DFT-PBEsol run on Hf2ZrNbO8 (Pmm2), +1.6% biaxial strain in the (001) plane, other dimensions held finished: strain energy = 10.17 meV per atom, average in-plane stress (tensile positive) = 9.527 GPa
MACE-MPA-0 (machine-learned potential) run on C2 Ni3 Ru3 Sc2 (P-4m2), (001)-plane biaxial strain: +2% finished: strain energy = 10.56 meV per atom, average in-plane stress (tensile positive) = 6.411 GPa
PET-OMat-S (machine-learned potential) run on Co1 Ge4 Ni1 Pt2 (Pm), -0.8% [100] uniaxial strain finished: strain energy = 0.361 meV per atom, uniaxial tensile stress (negative in compression) = -0.976 GPa
Stillinger-Weber (force field) run on S4 Se2 W3, nanosheet, strained +2.4% along both in-plane axes finished: strain energy = 15.23 meV per atom, average in-plane stress (tensile positive) = 3.299 N/m
DFT-PBEsol run on Cd1 Mg5 O6 (C2/m), (001) biaxial strain, ε_∥ = +1.5%, ε_⊥ = 0 finished: strain energy = 4.878 meV per atom, average in-plane stress (tensile positive) = 5.410 GPa
MACE-MPA-0 (machine-learned potential) run on ordered W0.75Mo0.25S2, nanosheet, uniaxial strain ε_yy = +2%, y in-plane and ⊥ shortest lattice vector finished: strain energy = 4.890 meV per atom, uniaxial stress (tension positive) = 2.612 N/m
MACE-MPA-0 (machine-learned potential) run on ordered Ba0.5Ca0.5TiO3 (P4mm), -1% [110] uniaxial strain finished: strain energy = 0.718 meV per atom, uniaxial tensile stress (negative in compression) = -1.751 GPa
PET-MAD-S 1.6 (machine-learned potential) run on ordered Sn0.375Si0.125Ge0.5 (P-43m), (001)-plane biaxial strain: -0.8% finished: strain energy = 0.943 meV per atom, average in-plane stress (tensile positive) = -0.695 GPa